Ti₂Ag₂Cu₂AlGa (space group #115) was studied in PET-OMAD-S (machine-learned potential) (remark: doubtful: the cell and its end members may not have kept one structure), where its energy of mixing from TiAgCuAl and TiAgCuGa in the F-43m structure equals -0.012 meV/atom.